CHNC adsorbed on Rh(111) | rev-vdW-DF2 | minimum adsorbate–surface C–Rh distance: 1.95 Å | minimum adsorbate–surface N–Rh distance: 2.28 Å | longest C-N bond length in the adsorbate: 1.37 Å | C–H bond length in the adsorbate: 1.10 Å